Simulation summary

NiLa<sub>2</sub>Si<sub>2</sub> (#12)
functional: DFT-r2SCAN
states at the Fermi level: 0.44 per eV per atom

Y2Ni4GeP3 (P4mm)
functional: DFT-r2SCAN
states at the Fermi level: 0.35 per eV per atom

Pd<sub>6</sub>NiV<sub>2</sub> (#69)
functional: DFT-r2SCAN
states at the Fermi level: 0.70 per eV per atom

Co<sub>2</sub>RbSe<sub>3</sub> (#63)
functional: DFT-r2SCAN
states at the Fermi level: 0.18 per eV per atom

Sn<sub>3</sub>AlTi<sub>2</sub> (#38)
functional: DFT-r2SCAN
states at the Fermi level: 0.38 per eV per atom

AuLa<sub>2</sub>O<sub>4</sub> (#139)
functional: DFT-r2SCAN
states at the Fermi level: 0.060 per eV per atom

Ti2FeRu4RhB2 (P2/m)
functional: DFT-r2SCAN
states at the Fermi level: 0.38 per eV per atom

Pt<sub>9</sub>Ca<sub>3</sub>SiB<sub>2</sub> (#164)
functional: DFT-r2SCAN
states at the Fermi level: 0.27 per eV per atom

Ir<sub>2</sub>Y<sub>3</sub> (#164)
functional: DFT-r2SCAN
states at the Fermi level: 0.54 per eV per atom

InPd<sub>5</sub> (#65)
functional: DFT-r2SCAN
states at the Fermi level: 0.77 per eV per atom

GaZn<sub>4</sub>Ag<sub>3</sub>Ba<sub>2</sub> (#115)
functional: DFT-r2SCAN
states at the Fermi level: 0.48 per eV per atom

BaPdZn2 (Cmcm)
functional: DFT-r2SCAN
states at the Fermi level: 0.45 per eV per atom